Calculations on the (1 0 0) face of intermetallic Sr₂MgZnBi₄ in I4̄m2 (11.4 Å thick film) with DFT-r2SCAN yield an E_surf of 0.6 J/m^2.
Calculations on the (10-11) surface of Ti2Pd2Sn in R-3m (3.7 Å film) with r²SCAN+SOC yield an E_surf of 1.8 J/m^2.
Calculations on the (1 0 0) face of AuCu₂SiS₄ in I4̄2m (5.4 Å thick film) with MACE-MPA-0 (machine-learned potential) yield an E_surf of 0.4 J/m^2.
Calculations on the (101̄0) face of Ba₃FeSb₂O₆ in P3̄m1 (10.0 Å thick film) with DFT-PBEsol (remark: not the ground state) yield an E_surf of 0.5 J/m^2.
With DFT-PBEsol, we obtain for the (101̄0) face of intermetallic HfZr₂ in P6/mmm (12.9 Å thick film) an E_surf of 2.1 J/m^2.
With MACE-MPA-0 (machine-learned potential), we obtain for the (1 1 0) face of intermetallic VFeGa in I4mm (6.0 Å thick film) an E_surf of 1.8 J/m^2.
With DFT-PBEsol, we obtain for the (001) surface of MgLa2 in Cmcm (14.3 Å film) (remark: doubtful: the cells may differ in a second way, such as a distortion that only some of them made, so their differences needn't come from the stated change) an E_surf of 0.8 J/m^2.
Calculations on the (101̄1) face of D024 ZrPd₃ (9.7 Å thick film) with OFR2 (remark: doubtful: it includes the strain energy of another functional's geometry) yield an E_surf of 2.3 J/m^2.